Computed values

| Compound | Space group | Case | Method | Remark | Result |
|---|---|---|---|---|---|
| WMoS4 | Pc | sheet, 1 layer | HSEsol | - | electron effective mass 0.35 electron masses |
| Ca4FeO5 | I4/m | (110) face, 10.4 Å film | HSE | - | ionization energy 2.05 eV |
| Sr2Ag2Ge | C2/c | - | rev-vdW-DF2 | doubtful: it includes the strain energy of another functional's geometry | formation energy -0.37 eV per atom |
| Ca2FeRu3Si2P2 | C2 | - | PET-OMat-S (machine-learned potential) | - | transverse speed of sound in a polycrystal 3.627 km/s; elastic Debye temperature 472.9 K |
| Y4ScAs5 | I4/m | Ti on the Sc site (Ti_Sc), 1 in 4 | BEEF-vdW | - | density of states within about 0.4 eV of the Fermi level 0.182 states/eV per atom |
| 1T-PtS2 | - | vanadium on the Pt site, 16.7% V | DFT-LDA | doubtful | net spin moment of the cell 1.07 μB |
| InAl2BP4 | Pm | Si substituting for P (site 4 of 4), 1 in 16 | TM | doubtful: it includes the strain energy of another functional's geometry | substitution energy 0.94 eV |
| Ti2FePt2CuAl2 | P-4m2 | Li on the Cu site (Li_Cu), 1 in 4 | BEEF-vdW | doubtful: it includes the strain energy of another functional's geometry | substitution energy -0.29 eV |
| CaAu2AgAl2 | P-3m1 | (10-10) face, 7.7 Å film | r²SCAN | - | density of states within about 0.2 eV of the Fermi level 0.341 states/eV per atom |
| Ca2PtNiN | P4/mmm | Sn on the Pt site (Sn_Pt), 1 in 6 | HSE | - | density of states within about 0.4 eV of the Fermi level 0.384 states/eV per atom |
| YMn2Ga4 | I4/mmm | (101) face, 12.1 Å film | PET-OMat-S (machine-learned potential) | - | surface energy 1.02 J/m² |
| MgLa2NbO6 | R-3 | Cl on the O site (Cl_O), 1 in 18 | r²SCAN | doubtful | substitution energy 3.81 eV |
| Ca2Co4Ge3P | P4mm | - | HSE | doubtful | formation energy -0.40 eV per atom |
| Bi2SbGaTe6 | Pm | 2D sheet, 2 layers | HSE | doubtful | electron affinity 4.82 eV |
| CdGeP2 chalcopyrite | - | Se on the Ge site (Se_Ge), 1 in 8 | DFT-LDA | doubtful: it includes the strain energy of another functional's geometry | substitution energy 2.31 eV |
| Ba3SrO8 | Immm | - | HSE | - | density 5.445 g/cm³; mean distance to the nearest neighbour 1.864 Å; lattice constant a 5.297 Å; lattice constant b 6.828 Å; lattice constant c 10.58 Å; mean distance from Ba to its 10 nearest neighbours 2.751 Å |
| BaPdSn | P2_13 | (001) face, 10.6 Å film | r²SCAN | doubtful: it includes the strain energy of another functional's geometry | surface energy 0.79 J/m² |
| Li2Cd2Ag | P4/m | - | GGA-PBEsol | - | formation energy -0.22 eV per atom |
| VRuFePt | Pmmm | Au on the Pt site (Au_Pt), 1 in 8 | r²SCAN+rVV10 | doubtful | density of states within about 0.4 eV of the Fermi level 0.699 states/eV per atom; spin polarisation near the Fermi level -47.07 %; net spin moment of the cell 19.35 μB; largest spin moment on one atom 3.137 μB |
| Li3Al2GaS6 | Cm | - | GGA-PBEsol | - | shear modulus (Hill average) 15.21 GPa; Young's modulus (Hill average) 42.25 GPa; highest zone-centre vibration of the computed cell 480.7 cm⁻¹; energy of mixing from LiAlS2 and LiGaS2 in the R3m structure 0.655 meV/atom; Poisson's ratio (Hill average) 0.388; longitudinal speed of sound in a polycrystal 5.581 km/s |
| CaPdSeO6 | P312 | - | HSE | - | calculated band gap 3.56 eV |
| ordered Ba0.5Sr0.5RuO3 | I-42m | - | GGA-PBEsol | without LO-TO splitting | highest zone-center phonon 644 cm⁻¹ |
| TiNbRh6In4 | I4/mmm | - | MACE-MPA-0 (machine-learned potential) | doubtful: it relaxed to a cell whose proportions differ from the given one's by over 8% | shear modulus (Hill average) 28.94 GPa; Young's modulus (Hill average) 81.16 GPa; highest zone-centre vibration of the computed cell 183.6 cm⁻¹; energy of mixing from TiRh3In2 and NbRh3In2 in the P4/mmm structure 11.63 meV/atom; Poisson's ratio (Hill average) 0.402; longitudinal speed of sound in a polycrystal 4.176 km/s |
| TiMoAuAl | Pmmm | Nb on the Ti site (Nb_Ti), 1 in 8 | HSE | - | density of states within about 0.4 eV of the Fermi level 0.405 states/eV per atom |